First-principles data

ZrO2 in the polar orthorhombic Pca2_1 structure with La replacing 6.25% of the cations and O vacancies on 1.56% (compensating) and 3.12% (uncompensated) of the O sites, fully relaxed Zr30La2O61 supercell, one special quasi-random structure by r2SCAN+rVV10 → cell volume divided by the number of cation sites 34.39 Å³, mean displacement of the anions along the polar axis from the cubic fluorite positions 0.281 Å